Calculations on CeRhSb [Pnma] with r2SCAN meta-GGA yield a largest atomic magnetic moment of 0.85 Bohr magnetons, a J_s of 0.00 T, an absolute spin polarisation at the Fermi level of 0.0 % and a FM stabilisation energy against the most favourable competing order of -8 meV per magnetic atom.